DFT-r2SCAN gives an In atom (neighbours O at 2.05, 2.10, 2.12, 2.15 and 2.25 Å; nearest metal Ga at 3.02 Å; 2.12 Å from the defect) at an O vacancy (charge +2; the missing O was bonded to 1 In, 1 Ga and 2 Zn; nearest metals Ga at 1.9 Å, In at 2.1 Å, Zn at 2.5 Å, Zn at 2.5 Å and In at 3.7 Å) in amorphous InGaZnO<sub>4</sub> quenched at 3 K/ps (remark: not checked against measurements; a learned potential made the glass; without the cell's charged background, about 0.2 eV higher per unit of positive charge; with the core hole its sign may differ) an initial-state In 1s core-level shift (CLS) from the mean In binding energy in the defect-free film of 0.26 eV and an In 1s binding energy shift without final-state effects, relative to the same atom in the absence of the defect of 0.66 eV.